Simulation summary

Calculations on Ge3Hf3Zr2 in P63/mcm, No. 193 with r2SCAN yield a shear modulus of 81 GPa and a Young's modulus of 203 GPa. Calculations on Li15O48Ta16Tl in P-1, No. 2 with r²SCANh yield an average volume per atom of 11.5 Å^3/atom. Calculations on the (01-12) surface of Ca3IrO6 in R-3 with RPBE yield an OH adsorption energy (RPBE) of -0.08 eV. Calculations on As32Be16Ge8RhSn7 in P2, No. 3 with HSEsol yield an average volume per atom of 20.2 Å^3/atom.